DFT results

Q: What does DFT (r2SCAN) give for Be2CeLiH8 in P-3?
A: The average volume per atom is 9.5 Å³ per atom.

Task: estimate the DFT (r2SCAN) result for AmLiCsO3 in Cmcm.
Answer: Fermi-level density of states g(EF) in the presence of SOC 0.31 per eV per atom

Task: estimate the DFT (r2SCAN) result for Pt2Pd4La2Ge in I4/mmm.
Answer: optical absorption per unit volume of a small spherical particle in water between 400 and 700 nm 16 μm²/μm³ and optical absorption per unit volume of a small spherical particle in water between 700 and 1350 nm 5.4 μm²/μm³

Q: What does DFT (r2SCAN) give for CaGe3 in R-3m?
A: The reflectance (λ = 450 nm) is 67 %, the reflectance (λ = 550 nm) is 70 %, the reflectance (λ = 633 nm) is 73 % and the reflectance (λ = 650 nm) is 73 %.